When h-BN (uniaxially strained by +0.5% along [1-100]) is calculated with r2SCAN+rVV10, the mean ε_trans is -0.035 %.
We ran PBE+U on MnFeV3O10 (space group C2/m) and found that its maximum local spin moment is 4.560 Bohr magnetons.
When Fr3RbK2Bi2 (space group #156) is calculated with r2SCAN, the atomic volume is 54.3 Å3/atom.
We ran PBEsol on WPtNi2Al4 (space group #160) and found that its atomic volume is 13.2 Å3/atom.
When ScZr3Co8 (space group R3m) is calculated with vdW-DF3-opt1, the D(E) averaged from about 0.4 eV below to about 0.4 eV above EF is 1.256 states/eV per atom.
When Sc4PtNi2Ge (space group #166) is calculated with r2SCAN, the ρ is 6.944 g/cc, the avg. NN distance rNN is 2.778 Å, the unit cell dimension a is 4.565 Å, the unit-cell parameter c is 22.45 Å and the ⟨dNN⟩ (Ge site, 14-fold coordination) is 2.980 Å.
When Au2Cu3NiSn2 (space group #38) is calculated with r2SCAN+rVV10, the D(E) averaged from about 0.2 eV below to about 0.2 eV above EF is 0.386 states/eV per atom.
When VMoSiGe3 (space group #8) is calculated with HSE06 (remark: doubtful: it includes the strain energy of another functional's geometry), the enthalpy of formation is -0.22 eV/atom.